Calculated properties

Si(110) surface with all other surface sites capped by H, reaction Si2H6(g) → SiH3* + SiH3* (dissociative adsorption) at two top atoms that surface each other across a trough (bare Si and bare Si), 1.25 nm² cell; rev-vdW-DF2//r2SCAN+rVV10 (remark: not checked against measurements); binding energy before reaction (negative if bound) -0.29 eV; E(product) − E(separated reactants) -2.37 eV
amorphous SiO2 surface with an OH density of 4.1 nm⁻², etch step (*O)2SiF2 + HF(g) → (*O)SiF3 + *OH (HF breaking the Si-O back bond, with a neighbouring group of the surface as the proton's relay), at a site where one Si atom starts bonded to F at 1.58, F at 1.58, O at 1.59, O at 1.61 Å, 1.45 nm² cell; ωB97M-V//r2SCAN+rVV10 (remark: not checked against measurements; one patch of a glass that a learned potential made; one site of one small amorphous model; the surface is metastable, as it has a lower form); initial-state adsorption energy E_ads (negative values indicate binding) -0.57 eV